Simulation summary

shorted thin-film capacitor of wurtzite-structured ZnO(0001) with N-terminated HfN(111) as top and bottom electrodes, 8 cation layers, mismatch taken up by straining the rock-salt HfN, abrupt interfaces, no domain walls by r²SCAN+rVV10 (remark: not checked against measurements; an electrode reconstructed; sensitive to the k-mesh; carriers spilled into the film in r2SCAN+rVV10, so barriers and fields reflect a pinned band edge, not the interface) → electric displacement field at the center of the film 89.8 μC cm⁻²